Calculated properties

compound  system  functional  remark  φ (uncoated substrate) [eV]
bare Pt(111) substrate  ordered monolayer of the phosphonic acid C4H11O3P (R-PO(OH)2 → RPO3H* + ½ H2, R = butyl), coverage 5 molecules nm⁻², 1 per surface cell  BEEF-vdW on rev-vdW-DF2 geometries  not checked against measurements  5.92
bare Al(111) substrate  ordered monolayer of the carboxylic acid C12H24O2 (R-COOH → RCOO* + ½ H2, R = undecyl), coverage 3.63 molecules nm⁻², 1 per surface cell  optB88-vdW on rev-vdW-DF2 geometries  not checked against measurements; noisy by about 0.05 eV  4.23
bare Ir(111) substrate  ordered monolayer of the alcohol C12H26O (R-OH → RO* + ½ H2, R = dodecyl), coverage 3.93 molecules nm⁻², 1 per surface cell  BEEF-vdW on rev-vdW-DF2 geometries  not checked against measurements  5.72